Simulation summary

Calculations on the reaction AsH2C(CH3)3(g) + Cl* → AsHC(CH3)3* + HCl(g) (exchange with a surface group; the molecule's H atom bonds to the surface group's Cl atom, and the rest of the molecule stays on the surface) at a surface Al atom on otherwise bare AlAs(110) (adjacent As-H group, surface supercell of 1.36 nm²) with r2SCAN+rVV10 yield a zero-point correction to the adsorption energy before reaction of 0.02 eV and a zero-point correction to the reaction energy (from the separated reactants to the separated products) of -0.07 eV.
With r2SCAN+rVV10, we obtain for the reaction GeCl2(g) → GeCl2* (addition to dangling bonds; the Ge atom bridges the two sites) at two bonded surface atoms (bare Ge and bare Ge) on otherwise H-covered Ge(110) (1.36 nm² cell) (remark: one of the step's bonds has already formed) a zero-point correction to the adsorption energy before reaction of 0.02 eV.
With r2SCAN+rVV10, we obtain for the etch step (*Ge)(*Si)SiCl2 + Cl(g) → (*Ge)SiCl3 + *Si• (Cl• breaking the Si-Si back bond; once the site has reacted with 1 Cl2) on Cl-terminated Si₀.₅Ge₀.₅(100)-(2×1) surface with one Cl per dimer atom (surface unit cell of 1.22 nm²) (remark: includes the strain of a crowded layer; one random arrangement of the alloy; without the halogen atom's spin-orbit coupling) a zero-point correction to the adsorption energy before reaction of 0.01 eV.
Calculations on the reaction O-SiH(NMe2)2* + OH → O-SiH(NMe2)(NMeCH2)* + H2O (hydrogen abstraction by a radical; following O-H* + SiH(NMe2)3 → O-SiH(NMe2)2* + HNMe2; the grafted Si is bonded to one O of the surface) on α-cristobalite SiO₂(101) with a single-silanol density of 4.9 nm⁻² (1.63 nm² surface cell) with r2SCAN+rVV10 (remark: an electron probably moves, or a bond changes, on adsorption; the surface has already gained unpaired spins) yield a zero-point correction to the adsorption energy before reaction of 0.17 eV.
With r2SCAN+rVV10, we obtain for the reaction Ti(OiPr)4 → Ti(OiPr)3* + OiPr* (dissociative adsorption) on adsorbate-free TiN(100) (surface cell area 1.16 nm²) a zero-point correction to the adsorption energy before reaction of 0.01 eV.
With r2SCAN+rVV10, we obtain for the reaction O-SiMe3* + WF6 → O-WF5* + SiMe3F (inhibitor's displacement; following O-H* + SiMe3(NMe2) → O-SiMe3* + HNMe2; the grafted Si is bonded to one O of the surface) on hydroxylated α-Al2O3(0001), with 15.3 bridging OH per nm² (1.37 nm² cell) a zero-point correction to the adsorption energy before reaction of 0.01 eV.